Computed values

r2SCAN predicts that Ni-for-Al substitution at the Σ5 (310)[001] symmetric tilt grain boundary in RuAl of CsCl type (Al substitutional site, 0.9 Å off the boundary plane, 1 solute/0.84 nm²) (remark: not checked against measurements) has an E_seg relative to a substitutional site in bulk RuAl (negative if bound) of -0.27 eV.